DFT results

O interstitial near the amorphous ZrO2/amorphous Al2O3 interface, 5.3 Å from interface 1 in a-ZrO2, bonded to 3 Zr for q = +2 and to 3 Zr for q = -2 by TASK (remark: one site in one model; not converged with the cell's size; its depth differs with its charge; the same calculation in HSE06 missed its lab check) => ε(0/-2) − E_VBM, a-ZrO2 1.17 eV
the second transition state in the aqueous cleavage of the Hf-O bond of HfF3-OHf(OH)3 (a cluster model of HfO2) by H3PO4, 3 further explicit waters, etchant at 1 mol/L, a path on which the metal first binds the new group; at this point: H transfer by ωB97M-V/SMD//B3LYP-D4 => Wiberg bond index of the Hf–O bond to the leaving group 0.55, IAO charge on the central Hf atom 1.84 e, IAO charge on the leaving O -0.84 e
gas-phase adduct of CuI with Si2Cl6 preceding the silylation step that forms Cu(SiCl3) and SiCl3I, S = 0 by ωB97X-D3(BJ) => ΔS with respect to the free reactants at 298 K and 1 bar -134.6 J/(mol K), length of the additional Cu-Cl bond between the two reactants 2.26 Å, Cu-Cl Mayer bond order (extra bond between the reactants) 0.45, net charge of the first reactant fragment from Hirshfeld population analysis -0.23 e
fluorinated (-111) face of monoclinic-phase HfO2 carrying 18.3 fluorine atoms per square nanometer, O atom (bonded to 2 O) of intact adsorbed O3, adsorbed at an areal density of 0.76/nm² by r²SCAN ΔSCF on r²SCAN+rVV10 geometries (remark: its lab check passed, but had no case like this; the surface is metastable, as it has a lower form; less sure, as electrons probably drifted into a level that the hole pulls down; functionals disagree widely) => O 1s core ionization energy (relative to the vacuum level of the surface with no adsorbate, calibrated using one experimental peak) 545.13 eV, O 1s chemical shift referenced to the substrate's own O 1s line 7.29 eV, O 1s core-level shift from the substrate line (final-state part only) -0.30 eV
orthorhombic (Pca2_1) Hf0.5Zr0.5O2(001) ferroelectric capacitor with Mo(110) electrodes at zero bias, 8 cation planes thick, ordered alloy, bcc Mo strained to fit the film, abrupt single-domain model, polarization counted from cubic fluorite, with Mo in place of all the outermost cations and 1 O added for each outermost cation at its top interface, polarized away from the top interface by HSE06 band edges on the r²SCAN+rVV10 line-up (remark: this method missed its lab check; sensitive to spin; the film became distorted at an interface) => Schottky barrier for electrons Φ_Bn (P away from the contact) 3.15 eV, n-type SBH (polarization into the interface) 1.84 eV, E_F − E_V at the interface that the polarisation points away from 2.63 eV, hole SBH at the interface on the head side of the polarization vector 3.94 eV
bare a-Al2O3, one impact of a neutral 15 eV Ar atom, normal-incidence trajectory aimed 0.1 Å off the highest atom (O), 0.10 Å from O at the top and 1.49 Å from Al at depth 0.5 Å below the top, slab at 0 K, depths from the highest host atom, positive downward by r²SCAN molecular dynamics (remark: the total energy wasn't well conserved; one trajectory, not a mean; a learned potential made the glass) => projectile's kinetic energy 1.3 fs into the simulation 15.01 eV, projectile's kinetic energy 8.9 fs into the simulation 14.85 eV, projectile's kinetic energy 16.7 fs into the simulation 13.08 eV, projectile's kinetic energy 23.8 fs into the simulation 7.33 eV, projectile's kinetic energy 27.8 fs into the simulation 4.10 eV, projectile's kinetic energy 56.1 fs into the simulation 0.32 eV
AlGaSSe2 monolayer (α-In2Se3 type, Se-Al-S-Ga-Se bottom to top), the polar form is the one with its fourfold metal below, in a form with one fourfold metal, as in the polar form, but sheared, on its own relaxed lattice by r²SCAN+rVV10 (remark: not checked against measurements; the polar form has no barrier to reversal) => total energy referenced to the polar state -6.41 meV per 5-atom cell
single F atom inserted into amorphous Ta75Si25, single cell, lowest-energy site, Ta neighbors at 2.09, 2.17, 2.21 and 2.22 Å by r2SCAN (remark: a learned potential made the glass) => net Bader charge of the fluorine atom -0.85 e, estimated partial volume per F atom 8.3 Å³, maximum atomic displacement in the host (occurring for Ta) 0.50 Å
reaction AlH2(Cp)* → AlH2* + (Cp)* on Al-terminated Ni2Al3(10-11) by harmonic transition-state theory on r²SCAN+rVV10//rev-vdW-DF2 (remark: the same calculation in rev-vdW-DF2 missed its lab check on barriers; an adsorbate's ring lies on the surface, and has nearly left its metal; an earlier saddle may be higher; no saddle was found on the path) => log10 of the rate constant of the forward reaction in s⁻¹ at 200 °C 10.9, log10 of the rate constant of the forward reaction in s⁻¹ at 300 °C 11.7, log10 of the rate constant of the forward reaction in s⁻¹ at 400 °C 12.3
bare GaN (10-10) substrate, surface Ga atom (bonded to 4 N, and to Al of the adsorbate; 1.1 Å below the adsorbate-free surface's top heavy atom) beside reacted AlMe2(OiPr) (split into C4H10AlO (on Ga and N) and CH3 (on Ga)), adsorbed at an areal density of 1.01/nm² by HSE06 ΔSCF on r²SCAN+rVV10 geometries (remark: its lab check passed, but had no case like this; other products may be lower) => Ga 2p3/2 chemical shift referenced to the substrate's own Ga 2p3/2 line 0.20 eV
GaAs, C-Si pair (C(As)–Si(Ga)), lowest-energy configuration for each charge state by DD-r²SCAN => lowest principal elastic dipole moment at charge 0 (positive sign: defect expands the lattice) -16.0 eV, middle principal value of the elastic dipole tensor P_ij at q = 0 (positive = expands the crystal) -14.5 eV, largest eigenvalue of the defect force-dipole tensor at charge 0 (positive when the defect expands the lattice) -14.5 eV
bare Pd(111) surface, ordered monolayer of the phosphonic acid C4H11O3P (R-PO(OH)2 → RPO3H* + ½ H2, R = butyl) by BEEF-vdW on rev-vdW-DF2 geometries (remark: this kind of calculation missed its lab check; r2SCAN+rVV10's magnetism here may be an artefact) => packing density with the lowest energy per molecule among 3.81, 4.36 and 5.09 3.81 molecules/nm²
amorphous Al2O3 capacitor with Mo(110) electrodes and 6.2 excess O atoms per nm², O atom (bonded to 3 Mo at 2.07 to 2.18 Å; 3.3 Å from the defect's centre; 1.3 Å outside the electrode's outer plane) at Ti on Al's site (2.3 Å into the amorphous Al2O3 from the electrode's outer plane) in a stack by r²SCAN ΔSCF (remark: atoms' shifts narrowly missed their lab check; one small model of the interface; the stack has a lower, rebuilt form; includes a wider rearrangement of the stack; atoms move off their sites; the oxide's binding energies are probably too high) => O 1s XPS peak position in binding energy (E_F = 0, calibrated to one measured peak) 530.38 eV
SiH3 adsorbed on Si-terminated tetragonal WSi2(112) precovered with 4.0 N(CH3)2 per nm², A = 1.24 nm² by r²SCAN+rVV10//rev-vdW-DF2 (remark: the same calculation in rev-vdW-DF2 missed its lab check on clean surfaces; an adsorbed state may be short-lived) => ΔΔE_ads vs. clean surface (positive = weaker binding) 0.41 eV
ZnO, Al-vacancy pair (Al(Zn)–V(Zn)), charge -1, C1 symmetry, local vibrational mode: the 3rd highest of 7 found about its light atoms by HSE06 at r²SCAN's lattice (remark: its lab check passed, but had no case like this; the defect has a further local mode, which wasn't calculated) => harmonic vibrational frequency 677 cm⁻¹
ordered Hf0.5Zr0.5O2 in Pc, no. 7, Si-Sr pair (Si(Hf)–Sr(Hf)), polar orthorhombic phase, Hf and Zr in alternate (001) planes, charge -1, spin 1/2, about C1 symmetry, nucleus: O with 1 Si at 1.68 Å, 1 Zr at 2.25 Å and 1 Sr at 2.62 Å, 2.07 Å from the atom with the most spin by HSE06 (remark: this charge is never the stable one) => ¹⁷O hyperfine coupling (A_xx + A_yy + A_zz)/3 -90.4 MHz, anisotropic ¹⁷O hyperfine coupling constant b (A∥ = a + 2b) -57.8 MHz, ¹⁷O NQCC 6.62 MHz, EFG asymmetry parameter η 0.20, integrated spin magnetization in the atom's Voronoi volume 0.346 electrons, integrated s spin density inside the atomic PAW sphere 0.013 electrons
amorphous mixed oxide of indium, gallium and zinc in the atomic proportions 1:3:6, Ga atom (bonded to 4 O; 3.36 Å from the defect) at interstitial H (charge -1; as a hydroxyl; nearest metals Zn at 2.3 Å, Zn at 2.3 Å, Zn at 2.6 Å, Zn at 2.7 Å and In at 2.8 Å) by LAK on r²SCAN geometries (remark: such values missed their lab check; a learned potential made the glass; metals trap two of the electrons, and in HSE06 such forms are almost never as stable as charge +1) => ⁷¹Ga C_Q -19.0 MHz
elementary step (CH3)2NNH2* → N(CH3)2* + NH2* on Mo(110) at an I precoverage of 5.3 nm⁻², A = 1.12 nm² by r²SCAN+rVV10//rev-vdW-DF2 (remark: the same calculation in rev-vdW-DF2 missed its lab check on clean surfaces' barriers; the barrier may be too high, as the path starts above the reactants' lowest state; the layer rearranges into a higher form than its reference, and a lower one may exist) => activation energy from the adsorbed reactant 0.88 eV, TS energy shift, covered minus clean surface, gas-referenced 1.27 eV
In at the Si site with added H near the SiO2/Si(001) interface, interface structure 3, at a depth of 3.4 Å in the Si from interface 1 by r2SCAN (remark: one site in one model; not checked against measurements) => ΔE_rxn for passivation (ref. molecular H2, E_F at Si midgap, neg. = exothermic) 0.27 eV
alpha-cristobalite SiO2 (101) surface carrying 4.9 × 10¹⁴ single silanols/cm², band of the umbrella of CH3 bonded to O (2 modes per cell) at the reacting site after the step O-Hf(OMe)3* → O-HfH(OMe)2* + H2C=O (earlier: Hf(OMe)4 monomer binds at O-H and loses OMe as MeOH), simulation cell of 1.6 nm² by rev-vdW-DF2 (remark: not checked against measurements; the product may have lower forms) => I_IR per cell (E ⊥ surface) 0.5 km/mol
amorphous mixed oxide of indium, gallium and zinc in the atomic proportions 2:3:1, O atom (bonded to 3 In and 1 Ga; to 2 In and 1 Ga without the defect; 3.74 Å from the defect) at an O vacancy (charge 0; the missing O was bonded to 2 In, 1 Ga and 1 Zn; nearest metals Zn at 1.6 Å, Ga at 1.7 Å, In at 2.4 Å, In at 2.6 Å and In at 3.5 Å) by r2SCAN (remark: not checked against measurements; a learned potential made the glass; with the core hole its sign may differ) => O 1s binding energy shift without final-state effects, relative to the O average in the defect-free film 0.56 eV, initial-state oxygen 1s core-electron binding energy minus that of the same atom without the defect 0.20 eV
amorphous Ga2O3, Ga atom (bonded to 4 O; to 5 O without the defect; 3.28 Å from the defect) at an O vacancy holding two H (charge +2; as one H on metal and a hydroxyl; the missing O was bonded to 3 Ga; nearest metals Ga at 1.8 Å, Ga at 1.8 Å, Ga at 2.3 Å, Ga at 2.9 Å and Ga at 3.3 Å) by r2SCAN (remark: not checked against measurements; a learned potential made the glass; without the cell's charged background, about 0.2 eV higher per unit of positive charge; with the core hole its sign may differ) => Ga 1s binding energy shift without final-state effects, relative to the Ga average in the defect-free film 0.18 eV, initial-state gallium 1s core-electron binding energy minus that of the same atom without the defect 0.29 eV
SiH3CH3 adsorbed on Si-terminated IrSi(011) (axes b < a < c) precovered with 2.5 CH2CHCH2 per nm², A = 1.57 nm² by optB88-vdW//rev-vdW-DF2 (remark: the same calculation in rev-vdW-DF2 missed its lab check on clean surfaces; it may split as it lands) => ΔΔE_ads vs. clean surface (positive = weaker binding) 0.01 eV
V/Li co-substituted anatase TiO2 with 3 V and 1 Li on the Ti sublattice per 16 f.u., most favorable arrangement found, P1 symmetry, no external stress, a ≤ b in the ideal anatase frame by r²SCAN+rVV10 (remark: not checked against measurements; the cell is polar, so this may be a frozen ferroelectric's response; includes local shifts around the defects) => ionic polarisation using formal charges 8.5 μC cm⁻²
AuAl2 in Fm-3m, interstitial P, most stable site, P takes a site of Au and pushes that atom out, P next to 8 Al, host Au displaced off the lattice sites by r2SCAN => smallest ħω of the three localized P modes in a rigid host lattice 24 meV, P LVM energy (middle of 3 modes, fixed host) 24 meV, ħω_max of the three P modes (fixed host) 26 meV
HfC in Fm-3m, F trapped at a vacancy of C, F next to 6 Hf by PBEsol on rescaled r²SCAN geometries (remark: not checked against measurements) => interstitial F–vacancy binding energy without zero-point correction (positive = attractive) 4.53 eV, E_b(F–vacancy) for interstitial F (positive = bound, incl. r²SCAN ZPE) 4.54 eV
amorphous mixed oxide of indium, gallium and zinc in the atomic proportions 1:4:1, O atom (bonded to 1 In, 1 Ga and 1 Zn at 1.80 to 2.16 Å), pristine, quenched model 6 by r2SCAN (remark: such values missed their lab check; a learned potential made the glass) => C_Q (e²qQ/h) of ¹⁷O 4.54 MHz, EFG asymmetry parameter η 0.73
Cu in Fm-3m, no. 225, substitutional Mg-Mg pair on Cu sites, 3.54 Å pair in a 108-site cell, parent sites 3.57 Å apart, 4 host atoms common to both first shells by PBEsol on rescaled r²SCAN geometries (remark: the same calculation in r2SCAN missed its lab check on indium's pairs in Cu and Ag) => pair binding energy (positive when binding is favorable) 0.030 eV
Hf0.5Zr0.5O2:(Ba,Ta) in the polar Pca2₁ phase, on 3.12% and 6.25% of cation sites respectively, fully relaxed (zero stress), one Zr15Hf14Ta2BaO64 SQS realization, single ferroelectric domain, Voigt axes 1 ∥ long lattice vector and 3 ∥ P counted from fluorite by r²SCAN+rVV10 => frozen-ion piezoelectric stress coefficient e33 0.64 C/m², internal-strain contribution to the piezoelectric constant e33 -2.22 C/m², C33 (clamped-ion) 429 GPa
monoclinic ZrO2, La-Ti pair (La(Zr)–Ti(Zr)), charge -2, spin 1/2, about C1 symmetry, nucleus: La with 7 O at 2.27 to 2.48 Å, part of the defect, 3.8 Å from the atom with the most spin by HSE06 (remark: hardly checked against measurements for such a metal; the isotropic part lacks core polarization) => isotropic part of the ¹³⁹La hyperfine tensor 5.66 MHz, b(¹³⁹La) (A∥ = a_iso + 2b) 0.53 MHz
an extra Li atom in amorphous Mo2C, relaxed from the largest voids, mean over sites by r2SCAN (remark: a learned potential made the glass) => Q_B(Li), relaxed site 0.80 e, volume of the Bader basin of Li at its resting site 2.4 Å³, local moment on the Li atom at its resting site 0 μB, nearest-neighbor distance of Li in the relaxed structure 1.96 Å
non-crystalline Ga-Zn oxide of metal composition Ga:Zn = 1:2, Zn atom (bonded to 4 O; to 5 O without the defect; 2.16 Å from the defect) at an O vacancy (charge 0; the missing O was bonded to 1 Ga and 3 Zn; nearest metals Zn at 1.5 Å, Ga at 1.7 Å, Zn at 2.2 Å, Zn at 2.2 Å and Zn at 3.3 Å) by r2SCAN (remark: such values missed their lab check; a learned potential made the glass) => C_Q (e²qQ/h) of ⁶⁷Zn 24.3 MHz, EFG asymmetry parameter η 0.22